ZnInAlS4 (space group #82), (121) surface
functional: r2SCAN+rVV10
remark: may be polar
surface energy σ: 0.78 J/m^2

Zr3Se (space group #86), (111) surface
functional: r2SCAN
surface energy σ: 1.47 J/m^2

LaRhI (space group P-3m1), (0001) surface
functional: r2SCAN+rVV10
surface energy σ: 0.11 J/m^2

CaZn3O4 (space group #8), (10-1) surface
functional: r2SCAN
surface energy σ: 0.92 J/m^2

In3GeO6 (space group #36), (010) surface
functional: r2SCAN
surface energy σ: 0.48 J/m^2

Pt3Ge2 (space group #63), (110) surface
functional: PBEsol
surface energy σ: 1.14 J/m^2

Ta4MoFe (space group #123), (001) surface
functional: r2SCAN
surface energy σ: 2.91 J/m^2

BiInS3 (space group #11), (10-1) surface
functional: r2SCAN+rVV10
surface energy σ: 0.44 J/m^2